Calculated properties

crystal  symmetry  system  method  remark  result
bixbyite In2O3  Ia-3  F on O's site next to Si on In's site  DFT-r2SCAN  -  binding energy of the complex (positive = bound) for (F_O-Si_In)²⁺ from F_O¹⁺ + Si_In¹⁺ 0.13 eV
TaON  C2/m  (010) surface, ending in TaON over TaON  DFT-r2SCAN  -  calculated surface bandgap Eg 1.99 eV
triclinic CuP₁₅(11̄0) slab  P1̄, No. 2  terminated by 2 P over P, from the bulk band edges  r2SCAN+rVV10  -  VBM depth below vacuum 5.31 eV
fergusonite yttrium niobate  C2/c, No. 15  interstitial H atom  DD-RSH-CAM  further charges may be stable  (1+/0) thermodynamic transition level above the valence band edge 4.67 eV; donor ionization energy (1+/0) 1.73 eV; acceptor ionization energy (0/1-) 5.08 eV; (0/1-) thermodynamic transition level below the conduction band edge 1.31 eV